Computed values

formula; case; theory; remark; ionization potential (IP) [eV]
Bi2Te2Se; nanosheet; PBE+D3; -; 5.44
Sb2Se2Te; nanosheet, two layers, parallel, Se over Se; LDA; doubtful; 4.66
WSe2; sheet; LDA; -; 5.35
InGaS2; sheet, two layers, turned 180°, S over a hollow; HSE06; doubtful; 6.80